First-principles data

When Mg→Ru substitution (Mg in place of Ru) at the Σ3 (111)[1-10] symmetric tilt GB in CsCl-structure RuAl (1 solute atom per 0.62 nm²) is calculated with RPBE (remark: not checked against measurements), the min E_seg vs. substitutional solute in bulk RuAl (E_seg < 0: segregation favored) is -0.12 eV.
When P replacing Al at the coincidence interface of RuAl(110) with O-terminated α-quartz SiO2(0001) (1.26 nm² of interface per solute atom, surface cell ratio 10:6, relative rotation 0°, residual SiO2 strain 1.1% / -1%) is calculated with PBEsol (remark: not checked against measurements; an idealized interface, with no sites tried inside the SiO2; the partner has distorted; the interface was relaxed in a higher electronic state), the min E_seg vs. substitutional solute in bulk RuAl (E_seg < 0: segregation favored) is -0.32 eV.
We ran RPBE on P on the Al site at the coincidence interface between RuAl(110) and N-terminated TiN(111) (1.64 nm² of interface per solute atom, surface cell ratio 13:21, relative rotation 11.3°, residual TiN strain 1.7% / -1.2%) (remark: not checked against measurements; an idealized interface, with no sites tried inside the TiN) and found that its min E_seg vs. substitutional solute in bulk RuAl (E_seg < 0: segregation favored) is 0.02 eV.